## CsRbGeCl₄ [I4mm], uniaxial [110] strain of +2%, laterally clamped
LDA results
lowest Γ-point phonon frequency excluding acoustic modes (imaginary reported as negative): 36.38 cm-1

## Pd₂B [Pnnm]
r2SCAN results
formation energy from the elements: -0.28 eV atom⁻¹

## PoCl [C2/m], +2.25% (001) biaxial strain, out-of-plane dimension fixed
HSE06+D3(BJ) results
remark: without LO-TO splitting
highest Γ-point phonon frequency: 271 cm-1

## NaTlCdSe₂ [C2/m]
optB88-vdW results
direction-averaged hole mass m_h (harmonic mean): 0.482 m₀

## SnO [Pca2₁], at p = 6 GPa
HSE06 results
calculated minimum vertical band gap: 2.095 eV
measured: SnO (P4/nmm) at ambient pressure: smallest direct gap = 2.27 eV

## ZrV₄Mo₃ [P4/mmm]
PBEsol results
K_0: 200 GPa

## CuAg₃Br₄ [P4̄3m]
MS0 results
electron effective mass: 0.21 m₀

## Sc₂TiInN [P4/mmm]
PBEsol results
V/N: 16.2 Å³/atom